Calculated properties

We ran DFT (r2SCAN) on TiTaN in P4/mmm and found that its electrons per atom (filled shells, Ti 3d) is 2.6, its band centre from the Fermi level (filled shells, Ti 3d) is -2.92 eV, its electrons per atom (filled shells, Ta 5d) is 3.8, its band centre from the Fermi level (filled shells, Ta 5d) is -2.25 eV, its electrons per atom (filled shells, N 2p) is 4.1 and its band centre from the Fermi level (filled shells, N 2p) is -5.48 eV.
We ran r²SCAN+rVV10 on C$_{15}$H$_{14}$O$_{4}$S in P$\bar{1}$ and found that its electrons per atom (filled shells, S 3p) is 1.6 and its band centre from the valence band top (filled shells, S 3p) is -7.42 eV.
We ran DFT (r2SCAN) on HfNiGe in Pnma and found that its electrons per atom (filled shells, Hf 5d) is 3.1, its band centre from the Fermi level (filled shells, Hf 5d) is -2.82 eV, its electrons per atom (filled shells, Ni 3d) is 8.9, its band centre from the Fermi level (filled shells, Ni 3d) is -2.34 eV, its electrons per atom (filled shells, Ge 4s) is 1.3 and its band centre from the Fermi level (filled shells, Ge 4s) is -9.79 eV.
When La$_{2}$Cu$_{2}$In intermetallic in Cmmm is calculated with DFT (r2SCAN), the electrons per atom (filled shells, In 5s) is 1.2, the band centre from the Fermi level (filled shells, In 5s) is -5.34 eV, the electrons per atom (filled shells, In 5p) is 2.1 and the band centre from the Fermi level (filled shells, In 5p) is -1.49 eV.
When C$_{2}$H$_{6}$ClCuN$_{7}$ in P2$_{1}$/c is calculated with r²SCAN+rVV10, the electrons per atom (filled shells, H 1s) is 0.6, the band centre from the valence band top (filled shells, H 1s) is -6.54 eV, the electrons per atom (filled shells, Cl 3p) is 5.2 and the band centre from the valence band top (filled shells, Cl 3p) is -3.55 eV.
When Fe$_{2}$CoCuN (iron cobalt copper nitride) in P4/mmm is calculated with DFT (r2SCAN), the electrons per atom (filled shells, N 2p) is 4.4 and the band centre from the Fermi level (filled shells, N 2p) is -6.95 eV.
When MnAuZn in P-62m is calculated with DFT (r2SCAN), the electrons per atom (filled shells, Mn 3d) is 5.6, the band centre from the Fermi level (filled shells, Mn 3d) is -3.25 eV, the electrons per atom (filled shells, Au 5d) is 9.7, the band centre from the Fermi level (filled shells, Au 5d) is -5.26 eV, the electrons per atom (filled shells, Zn 3d) is 10 and the band centre from the Fermi level (filled shells, Zn 3d) is -7.53 eV.
When lead scandium niobate (Pb$_{2}$ScNbO$_{6}$) in P2$_{1}$/c is calculated with DFT (r2SCAN), the electrons per atom (filled shells, Pb 6s) is 1.9, the band centre from the valence band top (filled shells, Pb 6s) is -5.69 eV, the electrons per atom (filled shells, Pb 6p) is 0.8, the band centre from the valence band top (filled shells, Pb 6p) is -3.39 eV, the electrons per atom (filled shells, Sc 3d) is 1.2 and the band centre from the valence band top (filled shells, Sc 3d) is -3.21 eV.
We ran DFT (r2SCAN) on Sc$_{8}$P$_{3}$NS$_{3}$ in R$\bar{3}$m and found that its electrons per atom (filled shells, Sc 3d) is 1.8, its band centre from the Fermi level (filled shells, Sc 3d) is -2.90 eV, its electrons per atom (filled shells, P 3p) is 4.1, its band centre from the Fermi level (filled shells, P 3p) is -3.44 eV, its electrons per atom (filled shells, N 2p) is 4.3 and its band centre from the Fermi level (filled shells, N 2p) is -4.15 eV.
When Tl$_{3}$Mg$_{2}$PaTe$_{6}$ (thallium magnesium protactinium telluride) in C2/m is calculated with r²SCAN+rVV10, the electrons per atom (filled shells, Te 5s) is 1.7, the band centre from the valence band top (filled shells, Te 5s) is -10.67 eV, the electrons per atom (filled shells, Te 5p) is 4.6 and the band centre from the valence band top (filled shells, Te 5p) is -2.15 eV.
When Cu2PdGeS4 in I-42m is calculated with DFT (r2SCAN), the electrons per atom (filled shells, Cu 3d) is 9.6, the band centre from the Fermi level (filled shells, Cu 3d) is -2.40 eV, the electrons per atom (filled shells, Pd 4d) is 9.1, the band centre from the Fermi level (filled shells, Pd 4d) is -2.53 eV, the electrons per atom (filled shells, Ge 4s) is 1.3 and the band centre from the Fermi level (filled shells, Ge 4s) is -10.70 eV.
When Ag6SnBi in Pmm2 is calculated with DFT (r2SCAN), the electrons per atom (filled shells, Bi 6s) is 1.9, the band centre from the Fermi level (filled shells, Bi 6s) is -11.20 eV, the electrons per atom (filled shells, Bi 6p) is 3.8 and the band centre from the Fermi level (filled shells, Bi 6p) is -3.32 eV.